DFT results

* BaIn2P2 (P2/m): r2SCAN+rVV10 valence-band separation E$_{v1}$ − E$_{v2}$ 0.16 eV
* C12H14N4O5 (P-1): r2SCAN+rVV10 closest H–O contact distance 0.97 Å, closest H–N contact distance 1.01 Å, closest C–H contact distance 1.08 Å, closest C–O contact distance 1.25 Å, closest C–N contact distance 1.32 Å, smallest carbon–carbon separation d$_{min}$ 1.37 Å